Compound & Space group & System & Method & Remark & Result & measured \\
\hline
CuPdO2 & Pmna & temperature: 300, mass of: Pd, mass: 63.5 & Boltzmann equation in the hybrid HSE06, with Pd's mass set to 63.5 & - & phonon ⟨Γ/ω⟩ at room temperature (HSE06, BTE, modified mass for one element) 0.55 %; relative coherence contribution to the lattice thermal conductivity at room temperature (BTE, HSE06, mass of one element modified) 0.25 %; Γ_4ph/Γ_total of heat-carrying modes (300 K, BTE, HSE06, modified mass for one element) 7.3 %; κL-weighted median phonon MFP at room temperature (HSE06 BTE, one element's atomic mass modified) 179.2 nm & - \\
ReMn₂B & Cmcm, #63 & - & r2SCAN meta-GGA & - & max. atomic moment 2.56 Bohr magnetons; saturation magnetization 0.00 T; unsigned degree of spin polarisation at EF 0.00 %; energy change from FM to the most stable non-FM ordering -156 meV per magnetic atom & - \\
CuAuO₂ & P2₁/c, #14 & temperature: 300 & r²SCAN+U & - & phonon thermal conductivity κph in the direction where it is highest, from the Boltzmann equation with r2SCAN+U at room temperature 15.15 W/(m K); average lattice thermal conductivity of the isotopically pure crystal at room temperature (BTE, r2SCAN+U) 11.75 W/(m K); four-phonon contribution to the total scattering rate of heat-carrying phonons at room temperature (BTE, r2SCAN+U) 18.2 %; MFP above which phonons contribute half of κL at room temperature from the Boltzmann transport equation with r²SCAN+U 24.0 nm; r2SCAN+U phonon thermal conductivity in the a direction at room temperature from Boltzmann transport theory 9.41 W/(m K); κ_lat,b (300 K, BTE, r²SCAN+U) 10.26 W/(m K) & - \\
Ba₃C₆NF₂ & R3m, #160 & - & r2SCAN meta-GGA & - & D_calc 4.55 g/cm³; formation energy ΔEcp relative to the most competing phases 77 meV per atom; cohesive energy (E_coh) 6.07 eV per atom; electronic DOS g(EF) 0.18 per eV per atom & - \\
Ba₁₆CuZn₃Ga₄N₁₆ & Imm2, #44 & - & r2SCAN meta-GGA & - & Ga EFG Vzz -20.50 10²¹ V/m²; Ga quadrupolar asymmetry parameter ηQ 0.64; pure quadrupole resonance frequency of ⁶⁹Ga 45.17 MHz; CQ(⁶⁹Ga) 84.77 MHz & - \\
GdAu3O6 & C2/c & - & HSEsol & - & cell volume per atom 13.4 Å^3/atom & - \\
Sc₃MgZr₄CrTc₁₅ & P3m1, #156 & - & r2SCAN meta-GGA & - & total magnetic moment per atom 0.07 μB/atom & - \\
Ba₈Hf₇TiO₂₄ & Pm3̄m, #221 & - & r2SCAN meta-GGA & - & total magnetic moment per atom 0.00 μB/atom & - \\
Zr₃TiO₈ & I4̄2m, #121 & - & HSE06 hybrid DFT & - & calculated smallest direct band-gap energy Eg,dir 5.26 eV; calculated band gap in the presence of spin-orbit coupling 5.20 eV; D_calc 5.67 g/cm³; formation energy ΔEcp relative to the most competing phases 34 meV per atom & - \\
MgZn₂O₃ & Cmc2₁, #36 & - & HSE06 hybrid DFT & - & total magnetic moment per atom 0.00 μB/atom & - \\
LiBa₃Nb₂O₅(BO₃)₂F & Amm2, #38 & - & DFT (PBEsol) & - & shear modulus μ 28 GPa; modulus of elasticity 76 GPa & - \\
(PH₄)Cl·3HF & R3, #146 & - & r²SCAN+rVV10 & - & total magnetic moment per atom 0.00 μB/atom & - \\
ThS₂ (0001) surface & P6₃/mmc, #194 & - & r²SCAN+D4 & - & ionization potential (IP) 6.99 eV & - \\
Li4Zr3S8 & R-3m & - & r2SCAN meta-GGA & - & cell volume per atom 20.4 Å^3/atom & - \\
RuAsP & Pmn2₁, #31 & - & r2SCAN meta-GGA & - & D_calc 7.30 g/cm³; formation energy ΔEcp relative to the most competing phases 6 meV per atom; cohesive energy (E_coh) 4.75 eV per atom & RuAsP (loellingite, Pnnm): density 7.41 g/cm³ (298 K) \\
Ca₂CoVO₆ & P2₁/c, #14 & - & r²SCAN+U & - & D_calc 4.64 g/cm³; formation energy ΔEcp relative to the most competing phases 90 meV per atom & - \\
AlTi₄N₅ & R3̄m, #166 & - & r2SCAN meta-GGA & - & E_form -1.81 eV per atom & - \\
GeSiSe3 & C2/m & - & strained cells' stresses (r²SCAN+rVV10) & - & AMSET input longitudinal modulus 47 GPa & - \\
RbInSn3Ge2 & Cmc21 & temperature: 300, bands: hse06, doping: 19 & Boltzmann transport in two models of scattering (r²SCAN's bands fitted to HSE06's, with spin-orbit coupling) & - & two-signed thermoelectric power at room temperature 0.0 uV/K & - \\
Ag₂MgSnTe₄ & I4̄, #82 & temperature: 900, carriers: electrons, doping: 19 & r2SCAN meta-GGA & - & ratio of the maximum n-type power factor along the best axis to the worst-axis power factor at the same carrier concentration (AMSET, 900 K) 1.9; ZT at optimal n-type doping (T = 900 K, assumed κL) 0.72; CBM deformation potential E_def 3.9 eV; ε_inf specified in the AMSET settings 9.4 & - \\
PrTa2Si2C & P4/mmm & - & r2SCAN meta-GGA & - & cell volume per atom 17.3 Å^3/atom & - \\
SrMgH4 & Cmc21 & - & r²SCAN+rVV10 & - & total magnetic moment per atom 0.00 μB/atom & - \\
LaY₃Rh₃PtSbTe₃ & R3m, #160 & - & strained cells' stresses (r²SCAN+rVV10) & - & AMSET input longitudinal modulus 164 GPa & - \\
TmGa₂Te₃ & Immm, #71 & - & DFT (PBEsol) & - & non-f band gap (PBEsol, valence from the Hubbard-I limit) 0.0 eV & - \\
chalcopyrite MgSiP2 & I-42d & - & r²SCANh & - & E_form -0.54 eV per atom & - \\
KNaGa₂Sb₈ & Pmn2₁, #31 & temperature: 600, bands: hse06, carriers: electrons, doping: 19 & phonons at Γ and the response to a field (r²SCAN+rVV10) & - & AMSET input static dielectric constant ε0 16.6; effective polar optical phonon energy ħω_po 13 meV & - \\
Heusler ScNi2Sn & Fm-3m & - & derived from Eliashberg theory (on r²SCAN's linear response, with PBEsol's spin-orbit correction) & - & clean-limit depairing current density 6 MA/cm² & - \\
In₂Se₃ & P6₃mc, #186 & - & TASK & - & calculated Eg^dir − Eg (TASK) 0.28 eV & - \\
TiSn₆O₈ (331) surface & F4̄3m, #216 & - & r2SCAN meta-GGA & - & specific surface energy 0.40 J/m^2 & - \\
MoTc₂C₂ & P6₃/mmc, #194 & - & r2SCAN meta-GGA & - & K0 359 GPa & - \\
Cu4CdZnSn2S8 & P-42m & - & r2SCAN meta-GGA & - & max. principal κL (300 K, BTE, r2SCAN) 7.42 W/(m K) & - \\
Ti2Co2SnTe & I-42d & (112) surface, no spin & r²SCAN+rVV10 & may be polar & specific surface energy 2.05 J/m^2 & - \\